Simulation summary

1. AlPS4 (space group I222): LDA (VWN) (remark: doubtful: it includes the strain energy of another functional's geometry) energy relative to the P-42c phase 14.81 meV/atom